Ca6Sn2NF (Fm-3m), (111) surface by r²SCAN → surface energy per unit area 0.74 J/m2
Zn2MgSe3 (Imm2), temperature: 300, mass of: Mg, mass: 1.0 by Boltzmann equation in r2SCAN+rVV10, with Mg's mass set to 1 → directionally averaged κL at 300 K from the r2SCAN phonon BTE with one element's mass altered 13.01 W/m·K, r2SCAN Boltzmann-transport lattice thermal conductivity κl along the best-conducting direction at 300 K after mass substitution on one element 14.70 W/m·K, κ_lat along the lowest-conductivity axis (T = 300 K, BTE, r²SCAN, mass of one atomic species changed) 12.04 W/m·K, r2SCAN-BTE phonon thermal conductivity anisotropy factor (highest/lowest direction) at 300 K after changing the atomic mass of one element 1.22, isotopically pure average lattice thermal conductivity at 300 K (r2SCAN, BTE, one element's mass changed) 13.66 W/m·K, average phonon linewidth-to-frequency ratio at 300 K from the r2SCAN Boltzmann transport equation with the mass of one element modified 0.84 %
CrVO4-type VPO4 (Cmcm) by HSE → HSE06 BTE mean free path Λ50 at 50% thermal conductivity accumulation at 300 K 47.8 nm, 4-phonon scattering normalised by total scattering for heat-transporting modes at 300 K (phonon Boltzmann equation, HSE06 hybrid DFT) 3.1 %, fraction of bulk lattice thermal conductivity retained at a grain size of 50 nm at 300 K (HSE06) 48 %
V3Pb2O9 (Cc) by HSE06, on the structure from r2SCAN+U → ε∞ 4.76
SmSbTe (P4/nmm) by r2SCAN, with independent particles → Im(ñ) of the film at 365 nm 2.10, film RI at 365 nm 3.00
Bi2CoTm6 (P-62m) by GGA-PBEsol → crystallographic density Dx 10.86 g/cm³, energy above the convex hull of competing phases 18 meV atom⁻¹, DOS(EF) 1.19 per eV per atom
BaPd2S4 (P21/m), (001) surface by r²SCAN → surface energy per unit area 0.61 J/m2
Cr4SmLa3O12 (Pm) by r2SCAN+U, for one domain at 0 K → absolute value of the piezoelectric charge constant d33 along the c axis 0.1 pC/N
ordered AgIn0.5Al0.5Te2 (I-4) by HSE → theoretical minimum vertical gap between the valence and conduction bands 1.52 eV
Mg4BaSi2 (Cmmm) by r²SCAN → B0 48 GPa
La3As2Cl (Immm), (001) slab by r²SCAN → surface energy per unit area 0.80 J/m2
ordered AsTe0.5Se2.5 (Cmcm) by Meep, on r2SCAN+D4 with the gap of HSE06 → WGP ER (λ = 365 nm) 25.1 dB, wire grid polarizer transmission (365 nm) 65 %
GaScO3 (C2/m) by r2SCAN, without spin-orbit coupling, over all directions → electron effective mass m* 0.49 m_0
In4Au3La (P4/mmm) by GGA-PBEsol → B0 87 GPa
AlCdSbSe (R3m) by r2SCANh → theoretical VBM–CBM gap 1.38 eV
Ag2GeSeS2 (Cmc21), (100) surface by r²SCAN → surface energy per unit area 0.19 J/m2
Y3Te3S (I4132) by r²SCAN → magnetization M 0.00 μB/atom
ordered Al2CSe0.5S0.5 (I-4) by r²SCAN → shear modulus G 71 GPa, E 177 GPa
Cu2Sc2P3 (R-3m) by r²SCAN → crystallographic density Dx 4.49 g/cm³, energy above the convex hull of competing phases 3 meV atom⁻¹, cohesive energy 4.75 eV atom⁻¹, DOS(EF) 0.35 per eV per atom
InAl3Sb4 (P-43m) by PBEsol, with the gap widened to HSE06's → high-frequency dielectric constant with the band gap corrected to the HSE06 value 11.1, ε_static (Eg widened to the HSE06 value) 12.6
H-phase AlTi2C, (10-10) slab by GGA-PBEsol → surface energy per unit area 2.22 J/m2
Cs2LiGa3F12 (R-3m) by r2SCAN0 (remark: without LO-TO splitting) → highest-frequency Γ mode without LO–TO splitting 621 cm-1
Zr3Se (P42/n) by r2SCAN+D4 → magnetization M 0.00 μB/atom
Ca4Se3S (R3m), (11-23) surface by r2SCAN+rVV10 → surface energy per unit area 0.67 J/m2
Ba2Sn2Bi (Immm) by r2SCAN+rVV10 → V/N 36.7 Å³/atom
ZnCd2Se3 (Cmc21) by r²SCAN → B0 56 GPa
Ti6C2N (P42/mnm) by r²SCAN → crystallographic density Dx 4.68 g/cm³, energy above the convex hull of competing phases 4 meV atom⁻¹, cohesive energy 6.33 eV atom⁻¹, DOS(EF) 0.57 per eV per atom
GaCdSbTe (R3m) by HSE06+D3 → theoretical minimum vertical gap between the valence and conduction bands 0.87 eV, crystallographic density Dx 5.91 g/cm³, energy above the convex hull of competing phases 43 meV atom⁻¹
Fe14O15 (P-1) by r2SCAN+U → magnetization M 0.00 μB/atom
RuY2Ge2 (C2/m) by r²SCAN (remark: the magnetic order is undecided) → largest local moment 0.06 μ_B, net magnetization 0.02 T, unsigned degree of spin polarisation at EF 26 %, magnetic energy difference ΔE = E_other − EFM (lowest-energy other order) 2 meV per magnetic atom
Al6Sr5 (C2/m), (100) slab by r²SCAN → surface energy per unit area 0.38 J/m2
β-GaLiO2, (110) slab by r²SCAN → surface energy per unit area 1.40 J/m2